Simulation summary

neutral Nb atom interacting with a neutral Te atom in vacuum, lowest electronic state found by scalar-relativistic r2SCAN => highest occupied molecular orbital energy at a separation of 2.4 Å -4.47 eV
clean (100)-oriented TiN surface, reaction Ru(EtCp)2 → C14H17Ru* + H* (by C-H scission, on the surface's metal atoms; Ru(EtCp)2 = bis(ethylcyclopentadienyl)ruthenium) at a full inhibitor layer of N,N-dimethylaniline (bound by PhNMe2 → C8H10N* + ½ H2; 2.2 per nm²), less one molecule per cell,, 1.78 nm² cell, gas at 10 Pa by transition-state theory on rev-vdW-DF2//r2SCAN+rVV10 (remark: not checked against measurements; a higher saddle may lie on the way; an unconfirmed saddle; its electronic state is in doubt; with estimated vibrations) => Arrhenius activation energy referenced to the adsorbed state at 250 °C 2.45 eV, base-10 logarithm of the unimolecular rate constant from the adsorbed state in s⁻¹ at 250 °C -10.2, base-10 logarithm of the reverse rate coefficient in s⁻¹ at 250 °C 8.0, log10 of the reactive sticking probability at 250 °C -17.9
an adlayer of dmap on Ni-terminated δ-Ni2Si(100) (axes b < a < c), 1.57 nm² cell, dmap: 1-dimethylamino-2-propoxide by rev-vdW-DF2 => Φ at 2.5 adsorbates per nm² 2.85 eV, average Bader charge per adsorbate at a coverage of 2.5 nm⁻² -0.75 e, Φ at 3.2 adsorbates per nm² 2.87 eV, average Bader charge per adsorbate at a coverage of 3.2 nm⁻² -0.76 e
amorphous multicomponent oxide with In, Ga and Zn cations in a mole ratio of 2:1:2, 91 O atoms, defect-free, quenched sample 3 by DFT-r2SCAN (remark: not checked against measurements; a learned potential made the glass) => mean initial-state O 1s core-level shift (CLS) of the 4 sites with 2 Ga and 1 Zn nearest neighbours, relative to the mean binding energy of all O sites -0.21 eV, mean initial-state O 1s core-level shift (CLS) of the 3 sites with 2 Ga and 2 Zn nearest neighbours, relative to the mean binding energy of all O sites 0.13 eV, mean initial-state O 1s core-level shift (CLS) of the 5 sites with 1 Ga and 3 Zn nearest neighbours, relative to the mean binding energy of all O sites 0.27 eV, mean initial-state O 1s core-level shift (CLS) of the 4 sites with 2 In and 1 Ga nearest neighbours, relative to the mean binding energy of all O sites -0.18 eV, average O 1s binding energy of the 11 atoms bound to 2 In, 1 Ga and 1 Zn relative to that of all O atoms (initial-state approximation) 0.24 eV, mean initial-state O 1s core-level shift (CLS) of the 5 sites with 2 In and 1 Zn nearest neighbours, relative to the mean binding energy of all O sites -0.47 eV
gas-phase reaction GeF4 → GeF3 + F by a collision-limit estimate on r2SCAN-D4//PBE0-D3(BJ) (remark: not checked against measurements) => upper-limit estimate of log10(k_∞ / s⁻¹) at T = 200 °C -37.7, upper-limit estimate of log10(k_∞ / s⁻¹) at T = 300 °C -28.0, upper-limit estimate of log10(k_∞ / s⁻¹) at T = 400 °C -21.1
amorphous SiO2 with 4.1 OH/nm², tricarbonyl(trimethylenemethane)ruthenium adsorbed on a full inhibitor layer of methanesulfonic acid (bound by MeSO3H + OH* → CH3SO3* + H2O; 3.4 per nm²), 1.45 nm² cell by optB88-vdW//r2SCAN+rVV10 (remark: not checked against measurements; one patch of a glass that a learned potential made; the slab has a lower form) => adsorption energy of the intact molecule, negative when bound -0.83 eV
the gas-phase dissociation GaEt2Cl⁺ → GaEt2 + Cl⁺ by ωB97M-V//ωB97X-D3(BJ) (remark: not checked against measurements) => dissociation energy at 0 K 8.98 eV
gas-phase dissociative ionization e⁻ + GaCl3(NCMe) → GaCl2(NCMe) + Cl⁺ + 2 e⁻, NCMe: acetonitrile by B2GP-PLYP-D3(BJ)//ωB97X-D3(BJ) (remark: not checked against measurements) => E_th (thermochemical, 0 K) 17.33 eV
SiN(a) → N(a) + Si(a) dissociation step on the Mo(321) facet by rev-vdW-DF2 (remark: not checked against measurements) => reaction energy relative to isolated adsorbed species, without coadsorbate interactions -0.45 eV
monoclinic HfO2 (P21/c), F on O's site next to a vacancy of O, on the O site with 4 Hf neighbours at a mean 2.20 Å and the O site with 3 Hf neighbours at a mean 2.08 Å, net spin 0 μB at charge -1 and 1 μB at charge -2 by HISS (remark: a lower electronic state was found; such values missed their lab check) => vertical optical transition energy for electron ionization at q = -2 1.10 eV
the gas-phase ion-pair formation e⁻ + TaOCl → TaO⁺ + Cl⁻ + e⁻ by r2SCAN-D4//ωB97X-D3(BJ) (remark: not checked against measurements; a ground state's spin is unsure; lacks the spin-orbit correction) => E_th (thermochemical, 0 K) 8.93 eV
gas-phase reaction MoOF4 + Si(OCH3)(OSiH3)3 → MoO(CH3O)F3 + SiF(OSiH3)3, second reactant: a molecular model of a methoxy group; surface modeled: silica by PW6B95-D3(BJ)//ωB97X-D3(BJ) (remark: not checked against measurements) => enthalpy of activation at 298 K (singlet pathway, from separated reactants) -10.2 kJ mol⁻¹
surface-bound SiF on PtSi (011) in the b < a < c axis setting, Si-terminated by RPBE//rev-vdW-DF2 (remark: the same calculation in rev-vdW-DF2 missed its lab check) => energy of formation from HF(g), SiH4(g) and H2(g) -1.00 eV
H/Si(100)-(2×1) at one H per dimer atom, reaction Si-H* + RuCpEt(CO)2 → Si-RuEt(CO)2* + CpH (RuCpEt(CO)2 = dicarbonyl(cyclopentadienyl)(ethyl)ruthenium), 1.18 nm² cell, gas at 10 Pa by transition-state theory on HSE06-D3(BJ)//r2SCAN+rVV10 (remark: r2SCAN+rVV10 missed its lab check on sticking probabilities) => Arrhenius activation energy referenced to the adsorbed state at 250 °C 1.80 eV, base-10 logarithm of the unimolecular rate constant from the adsorbed state in s⁻¹ at 250 °C -4.1, base-10 logarithm of the reverse rate coefficient in s⁻¹ at 250 °C 6.4, log10 of the reactive sticking probability at 250 °C -16.5
tetragonal (P42/nmc) Hf0.5Zr0.5O2 doped with 6.25 at.% Ce (cation basis), clamped to the polar phase's (111) plane at +3% biaxial strain, in its own lowest orientation, one quasi-random Hf15Zr15Ce2O64 cell by DFT-PBEsol (remark: the same calculation in r2SCAN+rVV10 missed its lab check; the tetragonal cell is distorted, and is tetragonal only on average) => tr(ε^S)/3 (static, relative) 28.3, static ε_zz at fixed strain, z along the film normal and the fourfold axis at about 55° to z 25.9, minimum principal static dielectric constant (clamped, constant strain) 21.5, intermediate principal low-frequency dielectric constant at constant strain, ionic plus electronic 30.4, maximum principal static dielectric constant, strain-clamped 32.9
dissociation of gaseous PbCl4⁺ into PbCl3 and Cl⁺ by ωB97M-V//ωB97X-D3(BJ) (remark: not checked against measurements) => dissociation energy at 0 K 4.50 eV
hydrogenated amorphous silicon nitride (a-SiN:H, 20 at.% H, Si44N62H26 supercell), one H2O molecule by PBE0-D3(BJ) on r2SCAN+rVV10 geometries (remark: not checked against measurements; the glass is a bond-switching model; for the intact gas, which may also react with the glass) => E_sol (most stable site, vs. free gas, < 0 if bound, median of 5 cells) -0.66 eV
β-Si3N4 (#176), Re at the Si position (Re_Si), net spin 2 μB at charge +1 and 1 μB at charge 0 by HISS (remark: such values missed their lab check) => Franck–Condon relaxation energy in charge state +1 after a vertical transition from charge state 0 0.67 eV, Huang–Rhys factor in charge state +1, starting from the geometry of charge state 0 14, effective harmonic phonon energy of the q = +1 potential energy curve in the +1/0 configuration coordinate diagram 38 meV, Franck–Condon relaxation energy in charge state 0 after a vertical transition from charge state +1 0.66 eV, Huang–Rhys factor in charge state 0, starting from the geometry of charge state +1 14, effective harmonic phonon energy of the q = 0 potential energy curve in the +1/0 configuration coordinate diagram 38 meV
bare cubic TaN(100), distorted, Cl atom (bonded to Ta of the surface; one of 4 alike) of reacted SiCl4 (split into Si (on N) and 4 × Cl (on Ta)), coverage 0.65 per nm² by r2SCAN ΔSCF on r2SCAN+rVV10 geometries (remark: not checked against measurements; the thin slab distorts; the surface is metastable, as it has a lower form; the slab is probably too thin, so it may be 0.4 eV off; other products may be lower) => Cl 2p3/2 BE shift (after adding the work function of the surface without adsorbates, reference: Cl attached to Si in SiCl4 vapor) -4.58 eV, Cl 2p3/2 initial-state shift vs. Si-bound Cl in SiCl4(g), adsorbate-free surface work function added -1.88 eV, electronic relaxation part of the work-function-corrected chlorine 2p3/2 XPS shift vs. Cl attached to Si in SiCl4 vapour (Φ of the adsorbate-free surface added) -2.70 eV
gas-phase reaction [Sr(OMe)2]2 → 2 Sr(OMe)2 by a collision-limit estimate on ωB97M(2)//PBE0-D3(BJ) (remark: not checked against measurements) => upper-limit estimate of log10(k_∞ / s⁻¹) at T = 200 °C -6.7, upper-limit estimate of log10(k_∞ / s⁻¹) at T = 300 °C -2.1, upper-limit estimate of log10(k_∞ / s⁻¹) at T = 400 °C 1.2
vacancy-compensated Sc-doped Pca2₁ HfO2, Sc on 6.25% of cation sites and vacancies on 1.56% of O sites, (001) film at -2% biaxial strain, one quasi-random Hf30Sc2O63 cell, single domain, axis 1 the long one and 3 along the polarization as counted from fluorite by DFT-PBEsol (remark: not checked against measurements) => stress-form piezoelectric constant (e33) -0.63 C m⁻², stress-form piezoelectric constant (e31) -0.70 C m⁻², stress-form piezoelectric constant (e32) -1.35 C m⁻², stress-form piezoelectric constant (e15) -0.01 C m⁻², stress-form piezoelectric constant (e24) 0.79 C m⁻²
otherwise H-passivated GaN(0001) slab in which one In replaces the nearest like top-layer atom not bonded to the reactive site, reaction NH3(g) + CH3* → NH2* + CH4(g) (exchange with a surface group; the molecule's H atom bonds to the surface group's C atom, and the rest of the molecule stays on the surface) at a surface Ga atom, H on three top atoms in four, a neighbouring Ga bears H, 1.05 nm² cell by r2SCAN+rVV10 (remark: not checked against measurements) => activation energy from the adsorbed state 1.49 eV, apparent activation energy (TS relative to the separated reactants) -0.45 eV, ΔE‡_rev (adsorbed products) 0.23 eV
CF3CFI⁺ formation from gas-phase C2F5I (e⁻ + C2F5I → CF3CFI⁺ + F + 2e⁻), parent molecule: pentafluoroiodoethane by r2SCAN-D4//ωB97X-D3(BJ) => E_th (thermochemical, 0 K) 13.34 eV
formation of [Ni(C6H6NO6)(H2O)2]⁻ from [Ni(H2O)6]²⁺ and C6H6NO6³⁻ with release of 4 H2O in aqueous solution, ligand, in any protonation state: nitrilotriacetate by r2SCAN-D4/SMD//B3LYP-D4 with 12 explicit outer waters (remark: the same calculation in ωB97M-V/SMD missed its lab check; the method's mean absolute error on like measurements is 1.9 log units) => decadic logarithm of the complexation constant at 25 °C 21.9
Cl-covered NiAl(110) at a coverage of 13.0 Cl atoms/nm², starting from the clean surface, 0.92 nm² cell by r2SCAN+rVV10 (remark: a rebuilt layer, which a real surface needn't reach; from a provisional projection) => pre-modification mean ICOHP of the back bonds to Ni that survive, at surface Al that becomes bonded to 1 added Cl -1.42 eV, final-state average ICOHP of the unbroken back bonds to Ni of surface Al atoms having 1 added Cl neighbours -1.44 eV
low-density a-InGaZnO4 model with ρ = 5.24 g·cm⁻³, Zn atom (bonded to 4 O at 1.94 to 2.02 Å), defect-free, quenched sample 2 by HSE06 on r2SCAN geometries (remark: such values missed their lab check; a learned potential made the glass) => ⁶⁷Zn NMR quadrupolar coupling parameter C_Q 53.8 MHz
Al(C2H5)3* + RhF6* → Al(C2H5)3F* + RhF5* step on the (110) surface of RhAl with mixed Al/Rh termination by RPBE//rev-vdW-DF2 (remark: a lower minimum lies just before the saddle; the saddle is mainly another motion than the bond's breaking; further bonds break past the saddle; the top lies below the separated reactants or products) => activation energy relative to the separately adsorbed reactants -0.58 eV
carbon-doped InAs (F-43m) with a dopant concentration of 2.8×10²⁰ atoms/cm³ (1.56% of the indium replaced), periodic array of neutral dopants, at the undoped r2SCAN+rVV10 lattice, no spin-orbit coupling by DFT-r2SCAN (remark: not checked against measurements; its carriers are neither clearly free nor bound) => ΔE_V on doping (host-core aligned) -0.012 eV, band-unfolding weight of the VBM state 97 %, C character of the VBM 0.1 %
neutral Ag atom interacting with a neutral Ir atom in vacuum, lowest electronic state found, positive if the Ir end is positive by scalar-relativistic r2SCAN => dipole moment at a separation of 0.4 Å -0.12 D, dipole moment at a separation of 0.45 Å 0.39 D, dipole moment at a separation of 0.5 Å 0.53 D, dipole moment at a separation of 0.6 Å 0.74 D, dipole moment at a separation of 0.7 Å 0.85 D, dipole moment at a separation of 0.8 Å 0.71 D
cubic BAs (#216), Ge at the B position (Ge_B), charge +1 by DFT-PBEsol (remark: from a small supercell, whose images affect the defect strongly) => Ge-As bond length (4 nearest As atoms) 2.32 Å, radial force constant k_r between Ge and each of its 4 nearest As neighbours 12.2 eV/Å²
silicon-doped InAs (F-43m) with a dopant concentration of 2.8×10²⁰ atoms/cm³ (1.56% of the indium replaced), periodic array of neutral dopants, at the undoped r2SCAN+rVV10 lattice, no spin-orbit coupling by TASK on r2SCAN geometries (remark: the same calculation in HSE06 missed its lab check) => optical bandgap increase with E_F raised rigidly in the undoped host bands to give the same electron count 1.230 eV, rigid-band conductivity effective mass of the pure host at the same free-electron density 0.255 m_0, unscreened plasma energy E_p for an equal density of conduction electrons in the frozen band structure of the undoped crystal 1.23 eV
an N vacancy near the interface of Si3N4 on Si(001), 2.1 Å into the amorphous Si3N4 from interface 1, at a site bonded to 3 Si by TASK (remark: one site in one model; one charge is only metastable; the same calculation in HSE06 missed its lab check) => ε(0/-1) − E_VBM, Si 1.18 eV